Computed values

Formula & Space group & Case & Method & Result \\
\hline
trigonal SnGe2STe2 & P-3m1, #164 & at 3 GPa & r2SCAN-L & calculated band-gap energy 0.00 eV \\
tetragonal LaCoNb2O7Cl & P4/mmm, #123 & - & PBEsol & volume 14.5 Å3/atom \\
orthorhombic CoPd7Pt & Imm2, #44 & spins alternating (110) planes & r²SCAN & near-Fermi-level density of states (DOS, window half-width ≈ 0.4 eV) 1.388 states/eV per atom; maximum atom-resolved spin moment 2.409 Bohr magnetons \\
tetragonal TiRh & P4/mmm, #123 & - & PBEsol & B0 210 GPa \\